* monoclinic HfO2 in P2_1/c, No. 14, N–vacancy defect pair (NO–VO), charge 0, spin 1/2, on the O site with 4 Hf at a mean 2.20 Å and the O site with 3 Hf at a mean 2.08 Å, about C1 symmetry, nucleus: Hf with 5 O at 2.05 to 2.25 Å and 1 N at 2.08 Å, 3.44 Å from the atom with the most spin: PBEsol on HSE06 geometries (remark: hardly checked against measurements for such a metal; the orbital term is left out, and may be large; the isotropic part lacks core polarization) A_iso(¹⁷⁷Hf) 46.0 MHz, dipolar ¹⁷⁷Hf hyperfine coupling constant T (A∥ = a_iso + 2T) 7.58 MHz
* HfO4Zr in Pc, No. 7, Hf-site Fe (FeHf), polar orthorhombic phase, Hf and Zr in alternate (001) planes, charge -1, spin 5/2, about C1 symmetry, nucleus: Hf with 7 O at 2.03 to 2.30 Å, 3.71 Å from the atom with the most spin: PBEsol on HSE06 geometries (remark: hardly checked against measurements for such a metal; the isotropic part lacks core polarization) A_iso(¹⁷⁷Hf) 1.94 MHz, dipolar ¹⁷⁷Hf hyperfine coupling constant T (A∥ = a_iso + 2T) 0.28 MHz
* HfO4Si in I4_1/amd, No. 141, Si vacancy (VSi), charge -2, spin 1, about C2 symmetry, nucleus: Hf with 8 O at 2.05 to 2.27 Å, 2.05 Å from the atom with the most spin, mean of 2 alike: PBEsol on HSE06 geometries (remark: this charge is never the stable one; the isotropic part lacks core polarization) A_iso(¹⁷⁷Hf) -2.96 MHz, dipolar ¹⁷⁷Hf hyperfine coupling constant T (A∥ = a_iso + 2T) 1.39 MHz